DFT results

| crystal | system | method | remark | E<sub>B</sub>(F 1s) (adsorbate-free surface E<sub>vac</sub> = 0, calibrated to one experimental line) [eV] |
|---|---|---|---|---|
| fluorinated monoclinic HfO2(-111), with 18.3 F per nm² | F atom (bonded to 2 Hf of the surface) of reacted F2 (split into 2 × F (on Hf)), coverage 0.76 per nm² | r2SCAN ΔSCF on r2SCAN+rVV10 geometries | its lab check passed, but had no case like this; the surface is metastable, as it has a lower form; other products may be lower | 692.68 |
| clean (0001) face of Al<sub>2</sub>O<sub>3</sub> in the alpha phase | F atom (bonded to C, and to Al of the surface) of intact adsorbed octafluorocyclobutane, surface coverage 0.73 nm⁻² | r2SCAN ΔSCF on r2SCAN+rVV10 geometries | its lab check passed, but had no case like this; less sure, as electrons probably drifted into a level that the hole pulls down | 694.94 |